LAK on r²SCAN geometries gives SiGe (F-43m) with Bi on 3.12% of the Ge sites (7.3×10²⁰ cm⁻³) (ordered alloy, periodic array of neutral dopants, at the undoped r2SCAN lattice, no spin-orbit coupling) (remark: not checked against measurements) a Fermi level relative to the conduction band minimum of 0.200 eV.